Compound  System  Theory  Remark  Energy of the heaped or upright form less the flat-lying form [eV]
Co ad-cluster of 4 atoms on Co(0001)  unreacted with the surface  RPBE  the same calculation in r2SCAN+rVV10 missed its lab check  0.98
3-atom Bi cluster on clean W2N(001) in the tetragonal β-Mo2N structure type  unreacted with the surface  r²SCAN+rVV10  this method missed its lab check; the slab's magnetism may be an artefact; the surface is metastable, as it has a lower form  3.51
6-atom Au nucleus on a Cu(100) substrate  unreacted with the surface  PBEsol  the same calculation in r2SCAN+rVV10 missed its lab check; a larger cell may hold a lower, longer shape  0.78
3-atom Ru nucleus on an Ir(111) substrate  unreacted with the surface  r²SCAN+rVV10  this method missed its lab check; its magnetic state differs between methods  2.16
Au6 cluster adsorbed on monolayer MoS2  unreacted with the surface  PBEsol  the same calculation in r2SCAN+rVV10 missed its lab check; the flat form isn't level  -0.26
5-atom Au nucleus on a Ru(0001) substrate  unreacted with the surface  PBEsol  the same calculation in r2SCAN+rVV10 missed its lab check; a larger cell may hold a lower, longer shape  0.50
cluster of 3 Bi atoms on the bare AlN(10-10) surface  unreacted with the surface  rev-vdW-DF2  the same calculation in r2SCAN+rVV10 missed its lab check  1.32
4-atom Pt nucleus on a W(110) substrate  unreacted with the surface  r²SCAN+rVV10  this method missed its lab check  2.29
2-atom Pt nucleus on an Ag(111) substrate  unreacted with the surface  RPBE  the same calculation in r2SCAN+rVV10 missed its lab check  1.54
2-atom molybdenum cluster on the α-cristobalite SiO2(101) surface functionalized with 4.9 NH2 groups per nm²  unreacted with the surface  PBEsol  the same calculation in r2SCAN+rVV10 missed its lab check; may include a change of the surface itself; the surface is metastable, as it has a lower form  0.03
2-atom Ru nanocluster on β-Si3N4(10-10) whose surface holds 4.5 NH2 and 4.5 NH per nm²  unreacted with the surface  r²SCAN+rVV10  this method missed its lab check; may include a change of the surface itself; a lower flat form between the capping groups may have been missed  -0.01
Rh5 cluster adsorbed on monolayer WS2  unreacted with the surface  PBEsol  the same calculation in r2SCAN+rVV10 missed its lab check; the flat form isn't level  -0.56